First-principles data

DFT (r2SCAN) gives ErZnTl (P63/mmc) a states at the Fermi level of 0.48 per eV per atom. DFT (r2SCAN) predicts that hexagonal Ni2AsTe (#187) has a states at the Fermi level of 0.61 per eV per atom. DFT (r2SCAN) predicts that tetragonal TiSn2 (#140) has a states at the Fermi level of 0.37 per eV per atom. DFT (r2SCAN) gives Y3Ga (Immm) a states at the Fermi level of 0.83 per eV per atom. DFT (r2SCAN) gives tetragonal Hf2NiZnN (#129) a states at the Fermi level of 0.36 per eV per atom. DFT (r2SCAN) predicts that Sc3TiCu4 (P4/mmm) has a states at the Fermi level of 0.61 per eV per atom. DFT (r2SCAN) gives monoclinic Ba2Al2Ge3 (#12) a states at the Fermi level of 0.39 per eV per atom. r2SCAN+rVV10 predicts that K3Ag2SnCl9 (P-3m1) has a states at the Fermi level of 0.031 per eV per atom. DFT (r2SCAN) gives orthorhombic CrPd (#62) a states at the Fermi level of 0.97 per eV per atom. DFT (r2SCAN) gives orthorhombic MgInGa14 (#38) a states at the Fermi level of 0.39 per eV per atom. DFT (r2SCAN) gives tetragonal Hf5MnFe4 (#123) a states at the Fermi level of 0.55 per eV per atom. r2SCAN+rVV10 gives hexagonal LaAuBi (#194) a states at the Fermi level of 0.043 per eV per atom. DFT (r2SCAN) gives tetragonal CaNiCuAs2 (#119) a states at the Fermi level of 0.29 per eV per atom. DFT (r2SCAN) predicts that rhombohedral Mg2PdSi (#160) has a states at the Fermi level of 0.26 per eV per atom. DFT (r2SCAN) gives monoclinic Ba2Pd2Sn (#15) a states at the Fermi level of 0.65 per eV per atom. DFT (r2SCAN) predicts that monoclinic Mg2RhAu6 (#12) has a states at the Fermi level of 0.35 per eV per atom. DFT (r2SCAN) predicts that rhombohedral La6RhIrIn2 (#148) has a states at the Fermi level of 0.83 per eV per atom. DFT (r2SCAN) gives AgGa (R-3m) a states at the Fermi level of 0.26 per eV per atom. DFT (r2SCAN) gives cubic YMgNiZn (#216) a states at the Fermi level of 0.53 per eV per atom. DFT (r2SCAN) predicts that orthorhombic LaRuAl (#62) has a states at the Fermi level of 0.63 per eV per atom. DFT (r2SCAN) predicts that orthorhombic Y4RhCu3 (#25) has a states at the Fermi level of 0.61 per eV per atom. DFT (r2SCAN) gives monoclinic Sc5TaN6 (#12) a states at the Fermi level of 0.19 per eV per atom. DFT (r2SCAN) predicts that monoclinic Zr2Ti2Zn (#15) has a states at the Fermi level of 0.93 per eV per atom. DFT (r2SCAN) predicts that Ca2RhCuN (P4/mmm) has a states at the Fermi level of 0.38 per eV per atom. DFT (r2SCAN) predicts that tetragonal ordered Ba0.75Ca0.25B6 (#123) has a states at the Fermi level of 0.011 per eV per atom. DFT (r2SCAN) predicts that orthorhombic CaIrGe2 (#63) has a states at the Fermi level of 0.42 per eV per atom. DFT (r2SCAN) gives tetragonal ordered Hf0.5Ti0.5Pd3 (#123) a states at the Fermi level of 0.19 per eV per atom. DFT (r2SCAN) gives monoclinic Zr3Zn2Al4 (#12) a states at the Fermi level of 0.29 per eV per atom. DFT (r2SCAN) gives orthorhombic La3Pd3In2Sn (#38) a states at the Fermi level of 0.64 per eV per atom. DFT (r2SCAN) gives tetragonal BaAl2Si2 (#139) a states at the Fermi level of 0.29 per eV per atom. DFT (r2SCAN) predicts that hexagonal YRh3Sn2 (#191) has a states at the Fermi level of 0.38 per eV per atom. DFT (r2SCAN) gives orthorhombic MnGaSe3 (#62) a states at the Fermi level of 0.25 per eV per atom.